DFT results

the reaction SiH3SiHSiH3* → SiH3SiH* + SiH3* on Ru/Si-terminated CsCl-type RuSi(110) by rev-vdW-DF2 (remark: this method missed its lab check; a bond is so stretched that an adsorbate may be little more than its pieces; the surface itself rearranges; only an estimate, as no saddle converged) -> activation barrier from the adsorbed reactant 0.62 eV
CH3C(C)CH* → CH3C(C)C* + H* on Ir(111) by r2SCAN+rVV10//rev-vdW-DF2 (remark: the same calculation in rev-vdW-DF2 missed its lab check) -> activation barrier from the adsorbed reactant 0.83 eV
C2H6* → 2 CH3* on Al-terminated Al3Ta(110) by r2SCAN+rVV10//rev-vdW-DF2 (remark: the same calculation in rev-vdW-DF2 missed its lab check) -> activation barrier from the adsorbed reactant 2.72 eV, energy of the transition state relative to the gas-phase reactant 2.51 eV
elementary step CH3C(C)CHC(C)CH3* + * → CH3C(C)CHCCH3* + C* on Ru(0001) by RPBE//rev-vdW-DF2 -> activation barrier from the adsorbed reactant 1.65 eV
Ru–O bond scission of RuO* to Ru* + O* over the Al termination of RuAl(100) by RPBE//rev-vdW-DF2 (remark: the program warned about an electronic state) -> activation barrier from the adsorbed reactant 0.53 eV
elementary step Mo(NH3)Br2* → Mo(NH2)Br2* + H* on β-Mo2N(001) (Mo/N termination) by r2SCAN+rVV10//rev-vdW-DF2 (remark: the same calculation in rev-vdW-DF2 missed its lab check; the barrier may be too low, as DFT didn't follow the whole path) -> activation barrier from the adsorbed reactant 1.16 eV
the reaction AlH(hfac)* → AlH* + hfac* on Rh(111), hfac: hexafluoroacetylacetonate by optB88-vdW//rev-vdW-DF2 (remark: the same calculation in rev-vdW-DF2 missed its lab check; only an estimate, as no saddle converged) -> activation barrier from the adsorbed reactant 1.72 eV
Al(N(CH3)2)3I* → Al(N(CH3)2)3* + I* on the Al-terminated θ-CuAl2(001) surface by r2SCAN+rVV10//rev-vdW-DF2 (remark: the same calculation in rev-vdW-DF2 missed its lab check) -> activation barrier from the adsorbed reactant 0.92 eV